Computed values

Task: estimate the PET-MAD-S 1.6 (machine-learned potential) result for K2AlF6 in No. 164 (external pressure of 15 GPa).
Answer: bulk modulus K 107 GPa

Task: estimate the PBEsol result for Pb3Hg2Zn3S8 in No. 156.
Answer: theoretical direct gap Eg,dir 0.721 eV

Q: What does LDA give for CdAl2O4 in P21/m (+2% biaxial strain in the (001) plane)?
A: The electron effective mass is 0.34 mₑ.

Task: estimate the PBEsol result for Pb2HgS2Cl2 in No. 12 ((001) in-plane biaxial strain of +2%) (remark: doubtful: it relaxed to a cell whose proportions differ from the given one's by over 8%).
Answer: electron effective mass 0.48 mₑ

Q: What does HSE06 give for Rh2CuAl4 in No. 139?
A: The theoretical bandgap energy is 0.00 eV.

Task: estimate the SCAN result for Ga3Al3Sb2PAs3 in No. 8 (-1.5% [100] uniaxial strain).
Answer: theoretical direct gap Eg,dir 1.264 eV

Q: What does rVV10 give for C10H7I2NO3S in No. 2?
A: The theoretical bandgap energy is 2.18 eV.

Q: What does PBEsol give for orthorhombic SrCuO2 (+2% [010] uniaxial strain)?
A: The magnetic moment is 0.04 μB per atom.